Mg2SbN [P63/mmc, No. 194]
functional: r2SCAN
energy of formation: -0.67 eV per atom

Bi2TeS2 [R3m, No. 160]
functional: HSE06
calculated least direct gap: 1.21 eV

CdC5N4H5Cl3 [P21/c, No. 14]
functional: DD-RSH-CAM with spin-orbit coupling
calculated band gap: 5.06 eV

Ir2Al3 [I4/mmm, No. 139]
functional: r2SCAN
density: 11.14 g/cm³
energy above competing phases: 105 meV/atom
cohesive energy: 5.84 eV/atom
states at Fermi level: 0.43 per eV per atom

Mg4VO5 [I4/m, No. 87]
functional: r2SCAN
net moment: 0.00 μB per atom

Zn8Sc15SbO32 [R-3m, No. 166]
functional: HSE06
volume: 12.1 Å³ per atom

RhNb31N32(100) [Pm-3m, No. 221]
functional: r2SCAN
remark: perhaps lowered by a distortion
surface energy: 1.07 J/m²

SrIr2P2 [P3221, No. 154]
functional: r2SCAN
density: 9.55 g/cm³
energy above competing phases: -101 meV/atom
cohesive energy: 5.59 eV/atom